DFT results

HSE06 run on CaAg2As2 (space group P-3m1, trigonal) (remark: doubtful: it includes the strain energy of another functional's geometry) finished: E_f = -0.32 eV/atom
HSE06 run on MgPt5As (space group P4/mmm, tetragonal) finished: E_f = -0.65 eV/atom
r²SCAN run on AlSiP (space group R3m) finished: E_f = -0.44 eV/atom
PET-MAD-S 1.6 (machine-learned potential) run on CrB-type tungsten monoboride finished: E_f = -0.40 eV/atom; vs measured: WB (tetragonal, I41/amd): formation enthalpy -66.1 kJ/mol (298 K)
OFR2 run on CaSc2O4 (space group Cmcm) (remark: doubtful: it includes the strain energy of another functional's geometry) finished: E_f = -3.50 eV/atom
MS-PBEl run on cubic dititanium carbide finished: E_f = -0.69 eV/atom
SevenNet-0 (machine-learned potential) run on TiCu2Ga (space group F-43m, cubic) finished: E_f = -0.18 eV/atom
HSE06 run on ordered Ga0.25In0.75As0.75Sb0.25 (space group Cm, monoclinic) finished: E_f = -0.34 eV/atom